DFT results

Crystal; Space group; Theory; Remark; E_form [eV/atom]
CoPt2Cu; P4/mmm; HSE06; doubtful: it includes the strain energy of another functional's geometry; -0.36